- schiavinatoite (NbBO<sub>4</sub>): r²SCAN+D4 theoretical density 5.26 g/cm^3, ΔE vs. competing phases -61 meV/atom; vs measured: density 5.27 g/cm³ (zircon type, X-ray density)
- corundum-type Ta<sub>2</sub>Mg<sub>4</sub>O<sub>9</sub>: G0W0@r²SCAN lowest direct r2SCAN+G0W0 bandgap 6.94 eV, smallest vertical gap minus band gap by single-shot GW on r2SCAN orbitals 0.00 eV
- orthorhombic TlAu<sub>2</sub>P<sub>2</sub> [Cmcm, orthorhombic]: r2SCAN theoretical density 10.31 g/cm^3, ΔE vs. competing phases -62 meV/atom, cohesive energy (E<sub>coh</sub>) 3.34 eV/atom, electronic density of states at the Fermi level N(E<sub>F</sub>) 0.29 per eV per atom
- monoclinic Mo<sub>2</sub>Hf<sub>3</sub>C<sub>4</sub> [C2/m, monoclinic]: r2SCAN net spin moment 0.00 μB/atom
- YbPtZn [Pnma]: r2SCAN enthalpy of formation -0.98 eV/atom
- rhombohedral uranyl fluoride [R-3m, rhombohedral]: HSE06+D3 net spin moment 0.00 μB/atom
- (0001) hexagonal BiLiK<sub>2</sub> surface [P6<sub>3</sub>/mmc, hexagonal]: HSE06, with the vacuum from r²SCAN+rVV10 HSE06 ionisation potential (IP) for the lowest-energy facet 1.99 eV, electron affinity (EA) from the HSE06 hybrid functional 1.21 eV
- orthorhombic calcium azide [Fddd, orthorhombic]: r2SCAN V/N 13.2 A^3/atom